DFT results

MnCo2Pd (P4mm)
functional: revPBE
electronic density of states near the Fermi level (within about 0.2 eV): 0.695 states/eV per atom
mean Fermi speed: 3.136 10⁵ m/s
spin polarization around the Fermi energy: -48.16 %
highest spin moment of any atom: 3.411 Bohr magnetons

titanium monosilicide, (100) slab, ca. 7 Å thick, outermost titanium exchanged for niobium
functional: DFT (PBEsol)
electronic density of states near the Fermi level (within about 0.2 eV): 0.656 states/eV per atom

NiFe3B2 (Fmm2, #42), (110) surface, film thickness 7.2 Å
functional: DFT (PBEsol)
electronic density of states near the Fermi level (within about 0.2 eV): 0.685 states/eV per atom
spin polarization around the Fermi energy: -32.37 %
highest spin moment of any atom: 2.639 Bohr magnetons

PtW (Pmma, #51), (001) surface, film thickness 19.9 Å
functional: r2SCAN meta-GGA
electronic density of states near the Fermi level (within about 0.2 eV): 0.673 states/eV per atom

chromium tetraboride (Immm, #71)
functional: r²SCAN+rVV10
electronic density of states near the Fermi level (within about 0.2 eV): 0.097 states/eV per atom

MnFe2 (P-3m1, #164), (0001) surface, film thickness 6.0 Å
functional: PW91
remark: not the ground state
electronic density of states near the Fermi level (within about 0.2 eV): 1.745 states/eV per atom
highest spin moment of any atom: 0.000 Bohr magnetons

CdLa2Si (Amm2, #38), (010) surface, film thickness 9.1 Å
functional: DFT-LDA
electronic density of states near the Fermi level (within about 0.2 eV): 1.143 states/eV per atom

rutile-type ruthenium(IV) oxide, (001) surface, film thickness 6.2 Å
functional: DFT (PBE)
electronic density of states near the Fermi level (within about 0.2 eV): 0.576 states/eV per atom

Fe2TaSc (Fm-3m, #225)
functional: r2SCAN meta-GGA
remark: doubtful
electronic density of states near the Fermi level (within about 0.2 eV): 0.167 states/eV per atom
mean Fermi speed: 3.227 10⁵ m/s

PbPdSr4 (Pmn21, #31), (100) surface, film thickness 5.3 Å
functional: DFT (PBE)
electronic density of states near the Fermi level (within about 0.2 eV): 0.831 states/eV per atom

hcp Tb (P63/mmc), (0001) surface, 5.6 Å film
functional: r2SCAN meta-GGA
electronic density of states near the Fermi level (within about 0.2 eV): 2.081 states/eV per atom
spin polarization around the Fermi energy: -21.84 %
highest spin moment of any atom: 6.113 Bohr magnetons

PdTeSe (P3m1), (11-20) surface, 7.8 Å film
functional: rev-vdW-DF2
electronic density of states near the Fermi level (within about 0.2 eV): 0.596 states/eV per atom

PbAg, (110) slab, ca. 13 Å thick, outermost silver exchanged for mercury
functional: DFT (PBE)
electronic density of states near the Fermi level (within about 0.2 eV): 0.499 states/eV per atom

CaAgNiP2 (I-4m2), (100) surface, 8.1 Å film
functional: DFT (PBE)
electronic density of states near the Fermi level (within about 0.2 eV): 0.270 states/eV per atom

Co (Fm-3m), (110) surface, 12.4 Å film
functional: DFT (PBE)
electronic density of states near the Fermi level (within about 0.2 eV): 1.155 states/eV per atom
spin polarization around the Fermi energy: -75.74 %
highest spin moment of any atom: 1.878 Bohr magnetons

AgCa (Cmcm, #63), (100) surface, film thickness 6.1 Å
functional: DFT (PBEsol)
electronic density of states near the Fermi level (within about 0.2 eV): 0.675 states/eV per atom